Simulation summary

orthorhombic ScCuGeTe3 (Cmcm, orthorhombic) by r2SCAN+rVV10 -> ε2 at 3 eV excluding the intraband (Drude) term 15, ε2 at 5 eV excluding the intraband (Drude) term 9.8
SrPdO(PO4) (C2/c) by DFT (r2SCAN) -> D(EF) 0.30 per eV per atom
rhombohedral NpTeO6 (R-3, rhombohedral) by hybrid DFT (HSE06) -> computed direct gap Eg^dir 2.92 eV
tetragonal Fe2Hf3 (P4/mmm, tetragonal) by DFT (r2SCAN) -> hafnium 5d occupation number per atom 3.1, Hf 5d-band center vs. EF (occupied states) -2.00 eV, iron 3d occupation number per atom 6.9, Fe 3d-band center vs. EF (occupied states) -1.53 eV